Calculated properties

| Compound | System | Method | Remark | q_IAO(O) in the ground state [e] |
|---|---|---|---|---|
| SiO2 on the (0001) and (000-1) surfaces of 4H-SiC | O atom (bonded to 2 Si at 1.61 to 1.75 Å with an angle of 127°; 2.6 Å from the defect's centre; 0.8 Å into the amorphous SiO2 from the interface at the Si face (0001) of 4H-SiC) at a C vacancy (charge -2; 1.3 Å into the 4H-SiC from the interface at the Si face (0001) of 4H-SiC) in a stack | hybrid DFT (HSE06) | one small model of the interface | -0.94 |
| bilayer of a-Al2O3 on top of a-InGaZn4O7 | O atom (bonded to 2 Al at 1.79 to 1.81 Å and 1 Zn at 1.92 Å; bonded to the added Zn; 5.2 Å into the amorphous Al2O3 from the interface) at Zn on Al's site (charge -1; 5.2 Å into the amorphous Al2O3 from the interface) in a stack | hybrid DFT (HSE06) | one small model of the interface | -1.00 |
| amorphous Al2O3 on (-201) β-Ga2O3 | O atom (bonded to 3 Ga at 1.88 to 1.91 Å; 2.7 Å from the defect's centre; 1.0 Å into the β-Ga2O3 from the interface) at interstitial H (charge -1; 1.1 Å into the amorphous Al2O3 from the interface) in a stack | hybrid DFT (HSE06) | one small model of the interface; the glass has partly ordered | -0.77 |
| bilayer of a-La2O3 on top of a-HfO2 | O atom (bonded to 4 La at 2.30 to 3.02 Å; 2.8 Å from the defect's centre; 3.0 Å into the amorphous La2O3 from the interface) at an O vacancy (charge 0; 3.5 Å into the amorphous La2O3 from the interface) in a stack | hybrid DFT (HSE06) | one small model of the interface; includes a wider rearrangement of the stack; atoms move off their sites; the atoms were relaxed in a higher electronic state | -0.71 |
| SiO2/GaN structure with polar interfaces | O atom (bonded to 1 Si at 1.60 Å and 1 Ga at 1.80 Å with an angle of 118°; 5.2 Å from the defect's centre; 1.1 Å into the amorphous SiO2 from the interface at the Ga face (0001) of GaN) at an O vacancy with added H (charge -1; 0.9 Å into the amorphous SiO2 from the interface at the Ga face (0001) of GaN) in a stack | hybrid DFT (HSE06) | one small model of the interface; atoms move off their sites | -0.88 |
| nitrogen-containing GeO2 on the (001) surface of germanium | O atom (bonded to 1 P at 1.64 Å and 1 Ge at 1.75 Å with an angle of 120°; bonded to the added P; 5.2 Å into the amorphous GeO2 from the interface) at a Ge dangling bond (backed by three O) with P in place of the Ge (charge 0; 5.1 Å into the amorphous GeO2 from the interface) in a stack | hybrid DFT (HSE06) | one small model of the interface | -0.85 |
| bilayer of a-ZrO2 on top of a-Al2O3 | O atom (bonded to 2 Al at 1.80 to 1.83 Å and 1 Zr at 2.17 Å; 4.7 Å from the defect's centre; 0.1 Å into the amorphous ZrO2 from the interface) at an O vacancy (charge +2; 0.9 Å into the amorphous Al2O3 from the interface) in a stack | hybrid DFT (HSE06) | one small model of the interface; includes a wider rearrangement of the stack; atoms move off their sites | -0.89 |
| bilayer of a-Al2O3 on top of a-SiO2 | O atom (bonded to 3 Al at 1.77 to 1.82 Å; 2.2 Å from the defect's centre; 2.8 Å into the amorphous Al2O3 from the interface) at an O vacancy (charge 0; 2.6 Å into the amorphous Al2O3 from the interface) in a stack | hybrid DFT (HSE06) | one small model of the interface | -0.89 |